Computed values

Crystal  Symmetry  Method  Remark  ω$_{max}$(Γ) [cm-1]
Cs$_{2}$F$_{5}$NbORb  I4mm  GGA-PBEsol  without LO-TO splitting  835
Ge$_{2}$MoPt$_{2}$Si  Pmc2$_{1}$  PET-OMAD-S (machine-learned potential)  without LO-TO splitting  391
beta′-Cu$_{4}$Ti  -  PET-OMAD-S (machine-learned potential)  without LO-TO splitting  260
NiAu8  I4/mmm  GGA-PBEsol  without LO-TO splitting  153
As$_{2}$AuBa$_{2}$Cu  P$\bar{6}$m2  GGA-PBEsol  without LO-TO splitting  174
AsIn$_{3}$P$_{2}$  Cc  GGA-PBEsol  without LO-TO splitting  327
Ta4CoAl  P4/mcc  EAM (force field)  without LO-TO splitting  386
BiIn$_{2}$Ni$_{2}$  P3m1  MACE-MPA-0 (machine-learned potential)  without LO-TO splitting  172
Ni$_{8}$Sb  I4/mmm  PET-OMat-S (machine-learned potential)  without LO-TO splitting  264
Pd$_{8}$Ti  I4/mmm  GGA-PBEsol  without LO-TO splitting  217
Au$_{8}$Ga$_{2}$Sb  C2/m  GGA-PBEsol  without LO-TO splitting  178
Au$_{3}$Ca$_{2}$Zn$_{6}$  P$\bar{6}$2m  PET-OMat-S (machine-learned potential)  without LO-TO splitting  201
MgHf2In3  Cmmm  PET-OMAD-S (machine-learned potential)  without LO-TO splitting  234
Cs$_{4}$O$_{4}$Rh  I4/m  MACE-MPA-0 (machine-learned potential)  not the ground state; without LO-TO splitting  585
AgNa$_{2}$O$_{4}$P  I$\bar{4}$2m  SevenNet-0 (machine-learned potential)  without LO-TO splitting  941
Hf2TiC2  C2/m  PET-OMat-S (machine-learned potential)  without LO-TO splitting  626
FeSi$_{2}$Ti$_{2}$  P4/mbm  GGA-PBEsol  without LO-TO splitting  478
NiSe$_{4}$Y$_{5}$  I4/m  GGA-PBEsol  without LO-TO splitting  206
Hf$_{3}$S$_{10}$Ti$_{2}$  C2/m  PET-MAD-S 1.6+D3(BJ) (machine-learned potential)  without LO-TO splitting  365
GaLa$_{2}$Pd  P4/mmm  PET-OMat-S (machine-learned potential)  without LO-TO splitting  113
Nb$_{2}$Ru$_{3}$Ti  P4/mmm  PET-MAD-S 1.6 (machine-learned potential)  without LO-TO splitting  256
MgPb2S3  P-3m1  PET-MAD-S 1.6 (machine-learned potential)  without LO-TO splitting  286
Pt3Ni5  P4/mmm  MACE-MPA-0 (machine-learned potential)  without LO-TO splitting  238
CaPdNiAl5  Imm2  GGA-PBEsol  without LO-TO splitting  430